Calculated properties

When Mn2IrSi (space group F-43m, cubic) is calculated with r2SCAN, the largest spin moment within a sphere is 3.52 μB.